Computed values

r²SCAN gives CdAlSbTe (space group R3m) a density of 5.037 g/cm³, a mean distance to the nearest neighbour of 2.700 Å, a lattice constant a of 4.465 Å, a lattice constant c of 22.27 Å and a mean distance from the Cd site to its 4 nearest neighbours of 2.820 Å.